An In atom (with a share of the trapped electrons; neighbours O at 2.13, 2.17, 2.21 and 2.27 Å; nearest metal In at 2.76 Å; 2.05 Å from the defect) at an O vacancy (charge 0; the missing O was bonded to 4 In; nearest metals In at 2.0 Å, In at 2.1 Å, In at 2.5 Å, In at 2.5 Å and Ga at 3.5 Å) in underdense amorphous InGaZnO₄ of density 5.53 g/cm³ was studied in LAK ΔSCF on r2SCAN geometries (remark: not checked against measurements; a learned potential made the glass), where its In 3d BE shift vs. mean In BE of the defect-free film equals -0.05 eV.